Calculated properties

binary-encounter-Bethe (BEB) theory on Hartree-Fock orbitals with an ωB97M-V threshold predicts that gaseous AlMe3(thf) (name: trimethyl(tetrahydrofuran)aluminium) (remark: this method missed its lab check) has a peak total electron-impact ionisation cross-section of 23.6 Å². binary-encounter-Bethe (BEB) theory on Hartree-Fock orbitals with an ωB97M-V threshold predicts that gaseous ZnH(NH2) (name: amidohydridozinc) (remark: this method missed its lab check) has a peak total electron-impact ionisation cross-section of 6.03 Å².